DFT results

formula & symmetry & case & theory & remark & result \\
\hline
Ca₂MnSbO₆ & C2/m & Ca_Sb× center, 40-atom host supercell & DFT-PBEsol & not the ground state & theoretical HOMO-LUMO gap 0.000 eV \\
Cd₅ZnS₄Te₂ & Pmm2 & - & Stillinger-Weber (force field) & - & GH 32.35 GPa; VRH Young's modulus 82.06 GPa; ω_max(Γ) of the simulation cell 415.6 1/cm; ν (Hill average) 0.269; longitudinal wave velocity of the polycrystalline aggregate 4.419 km s⁻¹; polycrystalline shear wave velocity 2.486 km s⁻¹ \\
CaAgBi(101̄0) surface & P6₃mc & film 12.5 angstroms in thickness & PET-OMAD-S (machine-learned potential) & - & surface formation energy 0.84 J m-2 \\
Tl₂Se₃ & P1̄ & - & DD-RSH-CAM & - & theoretical largest gap near EF 0.865 eV; theoretical HOMO-LUMO gap 0.865 eV \\
BaLa₂SnO₆(001) surface & P2₁/c & film 13.1 angstroms in thickness & DFT-HSE06 & - & IP 4.56 eV \\
LuScO3 & P63/mmc & (11-20) surface, 7.0 Å film & DFT-HSE06 & - & surface formation energy 1.35 J m-2 \\
Ta3MoGa2C2 & P3m1 & - & PET-MAD-S 1.6 (machine-learned potential) & - & minimum optical phonon frequency ω_min at the Γ point (imaginary modes negative) 57.66 1/cm \\
AuAgIn & I4mm & Ag_Au× center, pure-element reservoirs, 27-atom supercell & DFT-PBEsol & - & E_form 0.25 eV \\
Ir₃Si & - & (101)-oriented film, t ≈ 11 Å, outermost Ir atoms replaced with Pt & optB88-vdW & - & electron work function 5.29 eV \\
TaAg6Pt2 & Immm & - & PET-OMAD-S (machine-learned potential) & - & GH 44.01 GPa; VRH Young's modulus 119.9 GPa; ω_max(Γ) of the simulation cell 184.9 1/cm; ν (Hill average) 0.362; longitudinal wave velocity of the polycrystalline aggregate 3.845 km s⁻¹; polycrystalline shear wave velocity 1.787 km s⁻¹ \\
BaIr₄Ge₆ & I4̄2m & V_Ge× center (site 1 of 2), 33-atom host supercell & DFT-PBEsol & - & average DOS within approximately ±0.4 eV of the Fermi level 0.273 states/eV per atom \\
Ti₂V₂W₃ & R3̄m & neutral vanadium-on-tungsten antisite defect (8-fold site), pure-element reservoirs, 28-atom supercell & r²SCAN+rVV10 & - & E_form 0.23 eV \\
CsScCdBr₆ & P312 & S_Br center, site fraction 1/18 & DFT-PBEsol & - & M_tot per cell 1 Bohr magnetons; maximum site-projected spin moment 0.509 Bohr magnetons \\
FeCo₂Al₃(101) surface & P4/mmm & film 5.4 angstroms in thickness & DFT-r2SCAN & - & theoretical band gap Eg 0.00 eV \\
RuFeAl₂ & Fm3̄m & Ge_Al center, site fraction 1/16 & PBEsol+DMFT & doubtful: the result may owe much to the strain of another method's geometry & maximum long-time d-shell magnetic moment in the paramagnetic phase 1.586 Bohr magnetons; max. d-shell μ_inst 2.135 Bohr magnetons \\
HfNiGe(010) surface & Pnma & film 3.8 angstroms in thickness & PET-OMat-S (machine-learned potential) & - & surface formation energy 1.74 J m-2 \\